DFT results

| formula | symmetry | system | experiment | functional | remark | result |
|---|---|---|---|---|---|---|
| β-BeO | - | at 5 GPa | BeO (P63mc) at ambient pressure: band gap 10.4 eV | HSEsol | - | calculated band gap 9.16 eV |
| orthorhombic Cu2GeSTe2 | #44 | +3% uniaxial strain along [001] | - | DFT-r2SCAN | - | longest distance from Cu to its first shell of neighbours 2.269 Å; mean transverse strain -1.061 % |
| cubic CsCdCl3 | Pm-3m | - | - | DFT-PBEsol | - | lowest optical phonon at the zone centre (negative if imaginary) 48.85 cm⁻¹ |
| orthorhombic MgHg2Se2Te | #44 | - | - | DFT-HSE06 | without LO-TO splitting | highest zone-center phonon 275 cm-1 |
| tetragonal YPbO2Cl | #107 | on the lattice of LaPbO2Cl | - | DFT-r2SCAN | - | calculated smallest direct gap 3.483 eV |
| tetragonal Ti2NbBi | #123 | - | - | HSE12s | without LO-TO splitting | highest zone-center phonon 261 cm-1 |
| L12 CrPt3 | #221 | - | saturation moment per atom 0.545 μB (Cu3Au type, 0 K, ordered state) | r2SCAN+SOC | - | magnetic moment 0.76 μB/atom |
| VTi2SiC4 | P3m1 | -1.5% uniaxial strain along [11-20], other dimensions held | - | DFT-HSE06 | - | calculated band gap 0.00 eV |
| cubic PbF3 | #225 | on the lattice of SnF3 | - | DD-RSH-CAM | - | calculated band gap 4.17 eV |
| ZrAl3-type Pd3In | I4/mmm | -2% biaxial strain in the (100) plane | - | DFT-HSE06 | - | lowest optical phonon at the zone centre (negative if imaginary) 99.48 cm⁻¹ |
| monoclinic Bi2S2Te | #12 | - | - | DFT-PBEsol | - | calculated smallest direct gap 1.110 eV |
| monoclinic FeCo4Pd | #10 | - | - | PET-OMat-S (machine-learned potential) | - | shear modulus (Hill average) 80.49 GPa; Young's modulus (Hill average) 197.4 GPa; Poisson's ratio (Hill average) 0.226; longitudinal speed of sound in a polycrystal 4.954 km/s; transverse speed of sound in a polycrystal 2.947 km/s; elastic Debye temperature 425.7 K |
| tetragonal CsGaS2 | #140 | - | - | DFT-PBEsol | - | static dielectric constant 8.1 |
| ScAl3GeO8 | Cm | - | - | DFT-HSE06 | doubtful: it includes the strain energy of another functional's geometry | energy of mixing from Al4GeO8 and Sc4GeO8 in the C2/m structure 7.181 meV/atom |
| TiZnIn2 | P4/mmm | on the lattice of ScZnIn2 | - | DFT-r2SCAN | doubtful | mean Fermi velocity 5.700 10⁵ m/s |
| monoclinic ordered Na0.2K0.4Rb0.4F | #12 | - | - | DFT-PBEsol | - | shear modulus (Hill average) 16.40 GPa; Young's modulus (Hill average) 41.70 GPa; Poisson's ratio (Hill average) 0.272; longitudinal speed of sound in a polycrystal 4.011 km/s; transverse speed of sound in a polycrystal 2.246 km/s |